* the reaction SiH(CH3)3* → Si(CH3)3* + H* on Mo(110) precovered with 2.9 (CH3)3CN per nm², 1.75 nm² cell: harmonic transition-state theory on r²SCAN+rVV10//rev-vdW-DF2 (remark: the same calculation in rev-vdW-DF2 missed its lab check on clean surfaces' barriers; any barrier to entering the layer is left out; the saddle is mainly another motion than the bond's breaking; may be too fast, as any rise to the separated fragments isn't counted) log10(reaction probability per collision from the gas) at 300 °C, site blocking by the layer ignored -5.2
* reaction Rh(acac)3* → Rh(CH$_{3}$C(O)CHC(CH$_{2}$)O)(acac)2* + H* on Rh(211) precovered with 0.6 CH$_{3}$ per nm², 1.78 nm² cell, acac: acetylacetonate: harmonic transition-state theory on optB88-vdW//rev-vdW-DF2 (remark: the same calculation in rev-vdW-DF2 missed its lab check on clean surfaces' barriers; any barrier to entering the layer is left out; may be too fast, as any rise to the separated fragments isn't counted) log10(reaction probability per collision from the gas) at 300 °C, site blocking by the layer ignored 0.0
* reaction N2H4* → 2 NH2* on Ir(211) precovered with 1.6 hfac per nm², 1.82 nm² cell, hfac: hexafluoroacetylacetonate: harmonic transition-state theory on RPBE//rev-vdW-DF2 (remark: any barrier to entering the layer is left out) log10(reaction probability per collision from the gas) at 300 °C, site blocking by the layer ignored 0.0
* splitting of Ru(PF$_{3}$)$_{5}$* into Ru(PF$_{3}$)$_{4}$* and PF$_{3}$* on the (0001) face of ruthenium with preadsorbed iodine at 2.5 × 10¹⁴ cm⁻², supercell area of 1.59 nm²: harmonic transition-state theory on optB88-vdW//rev-vdW-DF2 (remark: the same calculation in rev-vdW-DF2 missed its lab check on clean surfaces' barriers; the layer has a lower arrangement that the search missed; the search may have missed a lower arrangement of the layer; the saddle is mainly another motion than the bond's breaking; further bonds break past the saddle) log10(reaction probability per collision from the gas) at 300 °C, site blocking by the layer ignored -2.5